Simulation summary

Formula & Symmetry & Method & Result \\
\hline
Na4Sc3CrTe8 & R-3m & r2SCAN+rVV10 & effective mass of electrons in the (001) plane 0.74 m0; conduction-band effective mass along c 1.5 m0 \\
AuAlS2 & Cmme, #67 & HSE06 hybrid DFT & calculated smallest valence-to-conduction band separation at the same k-point 3.10 eV; calculated E_gap with SO coupling 2.93 eV; calculated direct band gap with SOC 3.00 eV \\
Ta5Al3B & P63/mcm, #193 & r2SCAN meta-GGA & Vzz(Al) -2.46 ×10²¹ V/m²; quadrupole asymmetry parameter for aluminum 0.66; magnitude of the Al quadrupole coupling constant 8.71 MHz; highest Al NQR frequency 2.44 MHz; Vzz(B) 0.56 ×10²¹ V/m²; quadrupole asymmetry parameter for boron 0.00 \\
K3CaCd2F9 & P-3m1, #164 & r2SCAN meta-GGA & conduction-band density-of-states effective mass 0.55 m0; Nc at room temperature 1e+19 per cm³; energy distance from the lowest conduction band to the next 2.65 eV; mh* 2.3 m0; hole DOS mass mdh 11 m0; effective DOS Nv (T = 300 K) 8.6e+20 per cm³ \\